Simulation summary

crystal & space group & case & theory & remark & surface energy σ [J m⁻²] & experiment \\
\hline
RhF$_3$(11-20) surface & R-3c & 12.2-Å-thick slab & GGA-PBEsol & - & 1.23 & - \\
ε-Fe(10-10) surface & - & 4.3-Å-thick slab & revPBE & doubtful: it includes the strain energy of another functional's geometry & 3.23 & Fe (phase not stated): mean surface energy = 2.1 J/m² (generally measured just below melting point) \\
Ti$_2$Mo$_2$CN(100) surface & I-4m2 & 4.2-Å-thick slab & PET-OMAD-S (machine-learned potential) & - & 2.06 & - \\
CuO & P42/mmc & (101) surface, 5.0 Å film & PET-OMat-S (machine-learned potential) & - & 0.55 & - \\
YScN$_2$(010) surface & C2/m & 8.3-Å-thick slab & GGA-PBEsol & - & 2.53 & - \\
In$_5$P$_4$As(11-20) surface & R3m & 4.2-Å-thick slab & AM05 & doubtful: it includes the strain energy of another functional's geometry & 0.48 & - \\
emplectite CuBiS$_2$(100) surface & - & 12.3-Å-thick slab & PET-OMat-S (machine-learned potential) & - & 0.33 & - \\
TiWO4 & P-421m & (100) surface, 9.6 Å film & r²SCAN & - & 1.14 & - \\